compound; symmetry; system; theory; remark; result
AlN(10-10) with full OH coverage of the surface Al sites and full H coverage of the surface N sites (one per site); -; reaction O-H* + MoO2Cl2 → O-MoO2Cl* + HCl (first ligand exchange), lateral cell area of 0.93 nm²; r2SCAN+rVV10; this method missed its lab check on barriers; "activation barrier (from the adsorbed state) 0.96 eV; transition-state energy (relative to the separated reactants) -0.63 eV; reverse barrier (from the adsorbed products) 0.15 eV; overall barrier (largest rise from any state to a later one, desorption included) 1.12 eV"
freestanding (011)-oriented monoclinic ZrO2 (P21/c) thin film with a thickness of 8 cation layers; -; ε_∥ = +1.5% (biaxial), no surface passivation; r2SCAN+rVV10; "not checked against measurements; the k-mesh can miss a band edge"; "ionisation energy (mean of both faces) 6.22 eV; electron affinity (mean of both faces) 2.15 eV; calculated band gap (counting any surface states) 4.07 eV"
α-TeO2; P4_12_12; magnesium on the tellurium site; HSE06; a further charge may be stable; "highest stable charge 0.00 e; lowest stable charge -2 e"
antipolar orthorhombic (Pbca) Hf0.5Zr0.5O2 with La on 3.12% of the cation sites, Al on 3.12% of the cation sites and compensating vacancies on 1.56% of the O sites; -; stress-free, one quasi-random Hf15Zr15LaAlO63 cell; r2SCAN+rVV10; -; "effective coordination number of La 6.5; mean bond length of La 2.428 Å; effective coordination number of Hf 6.7; mean bond length of Hf 2.126 Å; effective coordination number of Zr 6.8; mean bond length of Zr 2.148 Å"
amorphous multicomponent oxide with In, Ga and Zn cations in a mole ratio of 1:3:6; -; "O atom (neighbours Ga at 1.76 Å (which has 3 O), In at 2.08 Å (5 O), Zn at 2.11 Å (4 O); 3.23 Å from the defect) at an O vacancy (charge +2; the missing O was bonded to 2 Ga and 2 Zn; nearest metals Zn at 2.4 Å, Ga at 2.4 Å, Zn at 2.5 Å, Ga at 3.0 Å and Zn at 3.1 Å), spectral broadening 1 eV, measured ZnO peak used as the energy calibration standard"; LAK with a full core hole on r2SCAN geometries; "such values missed their lab check; a learned potential made the glass"; "onset of the O K-edge absorption (where the cross-section reaches 0.25 Mb) 530.78 eV; centroid of the O K-edge absorption (over 528 to 548 eV) 538.37 eV; peak energy of the O K-edge absorption (1st of 4 peaks) 532.3 eV; peak energy of the O K-edge absorption (2nd of 4 peaks) 534.7 eV; peak energy of the O K-edge absorption (3rd of 4 peaks) 540.8 eV; peak energy of the O K-edge absorption (4th of 4 peaks) 545.0 eV"
OH-terminated amorphous HfO2 (6.7 OH nm⁻²); -; "(cyclopentadienyl)tris(dimethylamido)hafnium adsorbed on a full inhibitor layer of butylamine (bound by BuNH2 + OH* → C4H10N* + H2O; 4.2 per nm²), slab cell with a surface area of 1.19 nm²"; ωB97M-V//r2SCAN+rVV10; "not checked against measurements; one patch of a glass that a learned potential made"; molecular adsorption energy (negative if bound) -1.00 eV
single H trapped at an O vacancy in amorphous In–Zn–O with an In:Zn cation ratio of 1:2; -; 3 sites averaged, 4 Zn around the site; HSE06; "a learned potential made the glass; not checked against measurements; leaves out levels buried in the valence band; some of its traps are shallow in r2SCAN, and may ionise in a larger cell"; filled Kohn-Sham defect level relative to the conduction band minimum (charge -1) -0.46 eV
amorphous Si3N4 with 4.3×10¹⁴ cm⁻² NH2 and 4.3×10¹⁴ cm⁻² NH; -; reaction N-H* + MoCp2H2 → N-MoH2(C5H5)* + CpH (MoCp2H2 = bis(cyclopentadienyl)dihydridomolybdenum), slab cell with a surface area of 1.16 nm²; HSE06-D3(BJ)//r2SCAN+rVV10; "r2SCAN+rVV10 missed its lab check on barriers; its edge-sharing tetrahedra may be unusually reactive; one patch of a glass that a learned potential made; the slab has a lower form"; "activation barrier (from the adsorbed state) 2.42 eV; transition-state energy (relative to the separated reactants) 1.42 eV"